an additional tungsten atom in the amorphous Al3O3N matrix (charge state 0, averaged over cells) was studied in DFT (r2SCAN) (remark: a learned potential made the glass), where its W Bader charge, initial configuration of migration equals 0.04 e, its total spin magnetic moment at the initial NEB endpoint equals 2 μ_B, its nearest-neighbor distance of W in the initial state of migration equals 2.04 Å and its initial-state strain energy of the glass matrix for migration equals 6.87 eV.